According to PBEsol+DMFT, the nickel germanide Ni3Ge2 [R-3m] has a computed band-gap energy of 0.00 eV.

At the hybrid DFT (HSE06) level, a (100)-cut slab of CoSn2 intermetallic (≈13-Å-thick layer) shows a computed band-gap energy of 0.00 eV.

According to rVV10, Sc2Se2Te [Immm] has a computed band-gap energy of 0.39 eV.

At the HSEsol level, the AsCa2CdSb(100) surface [Cmc21] (t_film = 4.4 Å) shows a computed band-gap energy of 0.84 eV.

According to hybrid DFT (HSE06), a (010)-oriented surface of strontium lead selenide SrPb4Se5 [Immm] (t_film = 9.2 Å) has a computed band-gap energy of 1.64 eV.

According to DFT (r2SCAN), a (010)-oriented surface of calcium arsenide CaAs2 [P21/m] (t_film = 9.4 Å) has a computed band-gap energy of 0.00 eV.

At the hybrid DFT (HSE06) level, LaNa2S3SbTe [Pm] shows a computed band-gap energy of 1.91 eV.

According to rev-vdW-DF2, Mn3Fe5 [Pmm2] has a computed band-gap energy of 0.00 eV.